First-principles data

[r2SCAN+rVV10, quasi-harmonic to first order] Au2SiS3 (P21/c, no. 14) (remark: relaxed again to an a axis 10% shorter than its try's): mean Grüneisen parameter at 300 K by r2SCAN = 0.67